{"formula": "Al2IrO6", "sg": "P-31m, no. 162", "xc": "r²SCAN", "B0 [GPa]": 256}
{"formula": "Mn3AgAsTe2", "sg": "P4/nmm, no. 129", "xc": "r2SCAN+rVV10", "B0 [GPa]": 27}
{"formula": "Li8Mn3GeO9", "sg": "P31m, no. 157", "xc": "r2SCAN+U", "B0 [GPa]": 78}
{"formula": "Sc2SiAs", "sg": "Cmcm", "case": "no spin", "xc": "r²SCAN", "B0 [GPa]": 95}
{"formula": "In13P11S3", "sg": "P3", "xc": "r2SCAN+rVV10", "B0 [GPa]": 60}
{"formula": "SrLa4Ni2N5", "sg": "I4/mmm, no. 139", "xc": "r²SCAN", "B0 [GPa]": 110}
{"formula": "NaFe4N4", "sg": "P-3m1, no. 164", "xc": "r²SCAN", "B0 [GPa]": 122}
{"formula": "LiFe2AlSi2", "sg": "P4mm", "xc": "r²SCAN", "B0 [GPa]": 105}
{"formula": "LiY4Co3C4", "sg": "Fmmm", "xc": "r²SCAN", "B0 [GPa]": 114}
{"formula": "NiMn2WO6", "sg": "R3", "xc": "r2SCAN+U", "B0 [GPa]": 156}
{"formula": "B1 vanadium monocarbide", "xc": "r²SCAN", "B0 [GPa]": 323}
{"formula": "BaFe4O7", "sg": "P-31c, no. 163", "xc": "r2SCAN+U", "B0 [GPa]": 133}
{"formula": "Ca3InSbTe3", "sg": "Pm-3m, no. 221", "xc": "r2SCAN+rVV10", "B0 [GPa]": 43}
{"formula": "CuMgFeRuO6", "sg": "P1, no. 1", "xc": "r²SCAN", "B0 [GPa]": 167}
{"formula": "CsCd4Fe5S12", "sg": "P1, no. 1", "xc": "r²SCAN", "B0 [GPa]": 31}
{"formula": "MgAl2Se4", "sg": "Pnma, no. 62", "xc": "r²SCAN", "B0 [GPa]": 58}
{"formula": "wurtzite-stannite copper cadmium germanium sulfide", "sg": "Pmn2_1, no. 31", "xc": "r²SCAN", "B0 [GPa]": 76}
{"formula": "Bi4Fe2O9", "sg": "C2, no. 5", "xc": "r2SCAN+rVV10", "B0 [GPa]": 57}
{"formula": "KSbO2", "sg": "C2/c, no. 15", "xc": "r2SCAN+rVV10", "B0 [GPa]": 36}
{"formula": "Mo2O2BrCl5", "sg": "P2_1, no. 4", "xc": "r2SCAN+U+rVV10", "B0 [GPa]": 17}
{"formula": "Y2Rh3AuHg2", "sg": "Pmmm, no. 47", "xc": "r2SCAN+rVV10", "B0 [GPa]": 139}
{"formula": "Al2Mo4O9", "sg": "C2/m", "xc": "r2SCAN+U", "B0 [GPa]": 170}
{"formula": "Pd3Hg5Te", "sg": "P-4m2, no. 115", "xc": "r2SCAN+rVV10", "B0 [GPa]": 87}
{"formula": "V3GaC2", "sg": "P6_3/mmc, no. 194", "xc": "r²SCAN", "B0 [GPa]": 215}